monoclinic Ge2TeS2 [Cc]; r2SCAN+rVV10; mean vibrational wavenumber of the Ge sublattice 165 cm^-1; mean vibrational wavenumber of the Te sublattice 91 cm^-1; mean vibrational wavenumber of the S sublattice 229 cm^-1
Lu2Mn2O7 [Fd-3m]; r2SCAN+U; mean vibrational wavenumber of the Lu sublattice 120 cm^-1; mean vibrational wavenumber of the Mn sublattice 339 cm^-1; mean vibrational wavenumber of the O sublattice 464 cm^-1
rhombohedral Ti2MnNiO6 [R3]; r2SCAN+U; mean vibrational wavenumber of the Ni sublattice 209 cm^-1; mean vibrational wavenumber of the Mn sublattice 197 cm^-1; mean vibrational wavenumber of the Ti sublattice 323 cm^-1; mean vibrational wavenumber of the O sublattice 440 cm^-1
cryolite-type ScNa3Cl6; DFT (r2SCAN); mean vibrational wavenumber of the Na sublattice 133 cm^-1; mean vibrational wavenumber of the Sc sublattice 228 cm^-1; mean vibrational wavenumber of the Cl sublattice 151 cm^-1